First-principles data

| Compound | Case | Functional | Remark | Result |
|---|---|---|---|---|
| Si0.5Ge0.5(100)-(2×1), with one H on each dimer atom | etch step (*Ge)(*GeH)(*Si)SiF + HF(g) + H2O(g) → (*Ge)(*GeH)SiF2 + *SiH + H2O(g) (HF breaking the Si-Si back bond, with H2O as the proton's relay), at the Si that starts bonded to F at 1.61, Si at 2.36, Ge at 2.40 and Ge at 2.46 Å, whose 2.36 Å bond breaks, 1.22 nm² cell | r2SCAN+rVV10 | this method missed its lab check on barriers; one random arrangement of the alloy | reaction barrier measured from the adsorbed initial state 1.16 eV; E_TS (relative to separated reactants) 0.23 eV; reverse barrier height measured from the adsorbed product state 1.56 eV |
| α-cristobalite SiO2(101) with 4.9 single silanols per nm² | etch step (*O)3Si(CF3) + H2O(g) → (*O)2Si(CF3)(OH) + *OH (H2O breaking the Si-O back bond), 1.63 nm² cell | RPBE//r2SCAN+rVV10 | r2SCAN+rVV10 missed its lab check on barriers; a higher saddle may lie on the way | reaction barrier measured from the adsorbed initial state 1.59 eV; E_TS (relative to separated reactants) 1.36 eV; reverse activation energy 0.98 eV |